the dissociation of gaseous Ge(SiH<sub>3</sub>)<sub>2</sub> into Ge(SiH<sub>3</sub>) and SiH<sub>3</sub> was studied in PBE0-D3(BJ)//ωB97X-D3(BJ) (remark: not checked against measurements), where its BDE(0 K) equals 2.47 eV. the gas-phase dissociation MoOCl(OiPr) → MoO(OiPr) + Cl was studied in B2GP-PLYP-D3(BJ)//ωB97X-D3(BJ) (remark: not checked against measurements), where its BDE(0 K) equals 4.39 eV.